Hf4Bi5Sb3 (#42) was studied in r²SCAN+SOC, where its excess enthalpy over a mechanical mixture of P4/nmm HfSb2 and P4/nmm HfBi2 equals 4.274 meV atom⁻¹.
Co2AgAl (11-20) (#156) (film thickness 8.1 Å) was studied in r²SCAN+rVV10, where its total magnetic moment per atom equals 0.93 Bohr magnetons per atom.
Co7CuAg2 (#38) was studied in r²SCAN, where its average distance between Cu and its 10 nearest neighbours equals 2.496 angstrom.
Within PBEsol, Ba2Mg6Si3 (#189) is found to have an average volume per atom of 25.2 Å3/atom.
Ni3P (001) (#63) (film thickness 13.1 Å) was studied in HSE06, where its average DOS within approximately ±0.2 eV of the Fermi level equals 0.371 states/eV per atom.
Ni3GeSi (#187) was studied in PBEsol, where its ΔEf equals -0.45 eV per atom.
rhombohedral Y2Ni7 was studied in MACE-MPA-0 (machine-learned potential), where its average volume per atom equals 14.2 Å3/atom.
Within HISS, a neutral Ni vacancy in NiAuIn4 (P4/mmm) (24-atom cell) is found to have an average DOS within approximately ±0.4 eV of the Fermi level of 0.328 states/eV per atom.